We ran PBE on thallous chromate [P-3m1, trigonal] and found that its net spin moment is 0.00 Bohr magnetons per atom. When K2CoH7 [Imm2] is calculated with r2SCAN, the net spin moment is 0.00 Bohr magnetons per atom. We ran r2SCAN on KO3 [Cmcm] (remark: the magnetic order is undecided) and found that its net spin moment is 0.00 Bohr magnetons per atom. When silver manganese oxide (Ag4Mn3O8) [P4332, cubic] is calculated with r²SCAN+U (remark: the magnetic order is undecided), the net spin moment is 0.60 Bohr magnetons per atom. We ran r²SCAN+rVV10 on potassium gold telluride (K3Au4Te8) [P4/m, tetragonal] and found that its net spin moment is 0.00 Bohr magnetons per atom. We ran r2SCAN on lithium thallium copper oxide (LiTlCu2O4) [P42/mmc, tetragonal] and found that its net spin moment is 0.00 Bohr magnetons per atom. When sodium platinum arsenide (NaPtAs) [Pnma, orthorhombic] is calculated with r2SCAN, the net spin moment is 0.00 Bohr magnetons per atom. We ran r2SCAN on sodium iron vanadium nitride (NaFe2VN4) [Pmn21, orthorhombic] and found that its net spin moment is 0.00 Bohr magnetons per atom. When TlCo2Se2 [I4/mmm] is calculated with PBEsol (remark: the magnetic order is undecided), the net spin moment is 0.00 Bohr magnetons per atom. We ran r2SCAN on vanadium manganese osmium germanide (VMnOs4Ge2) [P4/mmm, tetragonal] and found that its net spin moment is 0.51 Bohr magnetons per atom. We ran r²SCAN+U on MnTcI2Cl4 [C2, monoclinic] and found that its net spin moment is 0.00 Bohr magnetons per atom. When NiMn4Fe3O8 [R-3] is calculated with PBE+U, the net spin moment is 0.00 Bohr magnetons per atom. We ran PBEsol on yttrium silver sulfide (YAgS2) [R-3m, rhombohedral] and found that its net spin moment is 0.00 Bohr magnetons per atom. We ran r2SCAN on sodium hydroxide [I41md, tetragonal] and found that its net spin moment is 0.00 Bohr magnetons per atom. We ran PBE on vanadium tin boride (V5SnB2) [I4/mcm, tetragonal] and found that its net spin moment is 0.00 Bohr magnetons per atom. We ran PBE on MnCo3NiAl3 intermetallic [R-3m, rhombohedral] and found that its net spin moment is 0.62 Bohr magnetons per atom. When Na5NiO2S [P4/mmm] is calculated with r2SCAN, the net spin moment is 0.00 Bohr magnetons per atom. When zinc aluminum telluride [Pc, monoclinic] is calculated with r2SCAN, the net spin moment is 0.00 Bohr magnetons per atom. When ZrPbGeTe [P4/nmm, tetragonal] is calculated with r2SCAN, the net spin moment is 0.00 Bohr magnetons per atom. When calcium yttrium thorium telluride (CaY2ThTe6) [Fdd2, orthorhombic] is calculated with r²SCAN+rVV10, the net spin moment is 0.00 Bohr magnetons per atom. When calcium magnesium iridium germanide (CaMg2Ir4Ge2) [I4/mmm, tetragonal] is calculated with r2SCAN, the net spin moment is 0.00 Bohr magnetons per atom. When Na2AgBr3 [P-3m1] is calculated with optB86b-vdW, the net spin moment is 0.00 Bohr magnetons per atom. When Pt2Xe3F14 [P1, triclinic] is calculated with r²SCAN+D4, the net spin moment is 0.00 Bohr magnetons per atom. We ran r2SCAN on Rb3NpO5 [P4/mmm] and found that its net spin moment is 0.00 Bohr magnetons per atom.